First-principles data

DFT-r2SCAN run on RbLiCdO2 [P3m1] finished: electron effective mass = 0.32 electron masses
SG4 run on MgZnSe2 [R-3m] finished: electron effective mass = 0.22 electron masses
SCAN+rVV10 run on MgPbSe2 [Pmn2_1] finished: electron effective mass = 0.45 electron masses
AM05 run on Rb2LiRhBr6 [P-3m1] finished: electron effective mass = 1.09 electron masses
DFT-PBEsol run on MgAsO3 [R-3] finished: electron effective mass = 0.70 electron masses
TASK run on In4AlSb5 [R3m] finished: electron effective mass = 0.05 electron masses
TASK run on Al2TeS2 [Cc] finished: electron effective mass = 0.43 electron masses
HISS run on ScSnIO6 [P312] finished: electron effective mass = 0.84 electron masses